Calculated properties

Crystal & Symmetry & Case & Theory & Remark & Result & lab value \\
\hline
ScHfIrCu & F$\bar{4}$3m & - & LDA & - & density of states within about 0.4 eV of the Fermi level 0.661 states/eV per atom & - \\
L12 MnPt$_3$ & Pm$\bar{3}$m & Si$_{Pt}$ center, substituted fraction x = 1/24 & rMS-RPBEl & doubtful & density of states within about 0.4 eV of the Fermi level 0.594 states/eV per atom & - \\
Mo$_3$VSe$_6$Te$_2$ & Cm & W$_{Mo}$ center (next to 6 Se), substituted fraction x = 1/6 & r2SCAN+rVV10 & - & density of states within about 0.4 eV of the Fermi level 0.441 states/eV per atom & - \\
Al$_5$N$_4$As & Cm & - & SOGGA & - & density of states within about 0.4 eV of the Fermi level 0.086 states/eV per atom & - \\
Cu$_2$SiSe$_4$ & I$\bar{4}$2m & - & vdW-DF3-opt1 & - & density of states within about 0.4 eV of the Fermi level 0.682 states/eV per atom & - \\
In$_4$N$_2$PAs & R3m & C$_{N}$ center (site 2 of 2), substituted fraction x = 1/8 & r2SCAN+SOC & - & density of states within about 0.4 eV of the Fermi level 0.109 states/eV per atom & - \\
La9ScSn2 & P4/mmm & neutral La vacancy (site 3 of 4), 24-atom cell & LDA & - & density of states within about 0.4 eV of the Fermi level 1.294 states/eV per atom & - \\
Rh$_3$Ni & Pmmm & - & SG4 & - & density of states within about 0.4 eV of the Fermi level 1.592 states/eV per atom & - \\
SrCa$_2$Cu$_2$ & P4/mbm & - & HSE06 & - & density of states within about 0.4 eV of the Fermi level 0.589 states/eV per atom & - \\
Ag$_2$V$_3$S$_6$Te & P$\bar{6}$2m & Cu$_{Ag}$ center, substituted fraction x = 1/6 & r2SCAN & - & density of states within about 0.4 eV of the Fermi level 0.441 states/eV per atom & - \\
K3TiNb2O9 & P-3m1 & neutral O vacancy (next to 1 Nb and 1 Ti), 30-atom cell & PBEsol & - & density of states within about 0.4 eV of the Fermi level 0.000 states/eV per atom & - \\
Cu$_3$Ag$_3$Sn$_2$Sb$_2$ & Pm & - & HSE06 & doubtful & density of states within about 0.4 eV of the Fermi level 0.312 states/eV per atom & - \\
Ni$_3$Co$_2$Pt & Pm & - & HSE06 & - & density of states within about 0.4 eV of the Fermi level 0.282 states/eV per atom; spin polarisation near the Fermi level -24.13 %; largest spin moment on one atom 2.251 μB & - \\
Fe$_3$Al (triiron aluminide) & Fm$\bar{3}$m & - & r2SCAN & - & density of states within about 0.4 eV of the Fermi level 0.762 states/eV per atom; spin polarisation near the Fermi level -55.33 %; largest spin moment on one atom 2.632 μB & ordered moment 2.2 μB (for Fe, Fe_I site with eight Fe neighbours, ordered compound) \\
CsNi$_2$F$_6$ & I4$_1$/amd & neutral V$_{F}$ center, supercell size: 36 atoms & r2SCAN+rVV10 & - & density of states within about 0.4 eV of the Fermi level 0.254 states/eV per atom; spin polarisation near the Fermi level 34.21 %; net spin moment of the cell 13 μB; largest spin moment on one atom 1.533 μB & - \\
L12 Pt$_3$In & Pm$\bar{3}$m & Mo$_{In}$ center, substituted fraction x = 1/8 & HSE12 & - & density of states within about 0.4 eV of the Fermi level 0.417 states/eV per atom & - \\
Ti$_3$VIn$_2$ & Amm2 & - & rSCAN & doubtful & density of states within about 0.4 eV of the Fermi level 0.683 states/eV per atom; spin polarisation near the Fermi level 4.57 %; largest spin moment on one atom 2.037 μB & - \\
Ti$_5$C$_3$P$_2$ & R$\bar{3}$m & neutral V$_{C}$ center (site 1 of 2), supercell size: 40 atoms & HSE06 & - & density of states within about 0.4 eV of the Fermi level 0.320 states/eV per atom & - \\
Y$_5$Sc$_3$ & P4mm & neutral V$_{Sc}$ center (next to 4 Sc and 8 Y), supercell size: 32 atoms & HSE06 & - & density of states within about 0.4 eV of the Fermi level 1.442 states/eV per atom & - \\
Zr3NbCu2 & P4/mmm & - & SOGGA11 & - & density of states within about 0.4 eV of the Fermi level 1.175 states/eV per atom & - \\
NbRu$_2$Al & Fm$\bar{3}$m & Sn$_{Al}$ center, substituted fraction x = 1/8 & r2SCAN+SOC & - & density of states within about 0.4 eV of the Fermi level 0.330 states/eV per atom & - \\
Ni$_2$Au$_3$CuSn$_6$ & P$\bar{3}$1m & Li$_{Au}$ center (next to 2 Ni and 6 Sn), substituted fraction x = 1/9 & PBEsol & - & density of states within about 0.4 eV of the Fermi level 0.396 states/eV per atom & - \\
B2 PdCu & Pm$\bar{3}$m & Mg$_{Pd}$ center, 6.25% Mg doping & HSEsol & - & density of states within about 0.4 eV of the Fermi level 0.221 states/eV per atom & - \\
YZrZn$_2$ & Fm$\bar{3}$m & - & PBEsol & - & density of states within about 0.4 eV of the Fermi level 0.901 states/eV per atom & - \\
Ti$_6$Al$_7$ & R$\bar{3}$m & Ga$_{Al}$ center (6-fold site), substituted fraction x = 1/28 & PBEsol & - & density of states within about 0.4 eV of the Fermi level 0.652 states/eV per atom & - \\
CaZrIr$_4$Si$_4$ & P4/mmm & Pt$_{Ir}$ center, substituted fraction x = 1/12 & HSE06 & - & density of states within about 0.4 eV of the Fermi level 0.213 states/eV per atom & - \\
Ba$_4$PbSn$_3$O$_{12}$ & Im$\bar{3}$m & neutral V$_{Sn}$ center, supercell size: 40 atoms & PBEsol & - & density of states within about 0.4 eV of the Fermi level 0.708 states/eV per atom & - \\
SrCu & Pnma & - & HSE06 & - & density of states within about 0.4 eV of the Fermi level 0.484 states/eV per atom & - \\
Pu$_2$Ir$_3$Rh$_3$B$_4$ & P6/mmm & Zr$_{Pu}$ center (next to 6 B, 2 Pu and 12 Rh), substituted fraction x = 1/4 & HSE06 & - & density of states within about 0.4 eV of the Fermi level 0.295 states/eV per atom; spin polarisation near the Fermi level 5.13 %; net spin moment of the cell 15.07 μB; largest spin moment on one atom 4.885 μB & - \\
Nb$_5$Si$_3$ (pentaniobium trisilicide) & Fmmm & Ga$_{Si}$ center (9-fold site), substituted fraction x = 1/12 & HSE06 & - & density of states within about 0.4 eV of the Fermi level 0.292 states/eV per atom & - \\
Co$_7$Al & Fm$\bar{3}$m & neutral V$_{Al}$ center, supercell size: 32 atoms & PBEsol & - & density of states within about 0.4 eV of the Fermi level 1.351 states/eV per atom; spin polarisation near the Fermi level -54.22 %; net spin moment of the cell 40.41 μB; largest spin moment on one atom 1.608 μB & - \\
Heusler MnFe$_2$Al & - & Pt$_{Al}$ center, 12.5% Pt doping & PBEsol & not the ground state & density of states within about 0.4 eV of the Fermi level 1.092 states/eV per atom; spin polarisation near the Fermi level 58.56 %; net spin moment of the cell 18.52 μB; largest spin moment on one atom 2.198 μB & - \\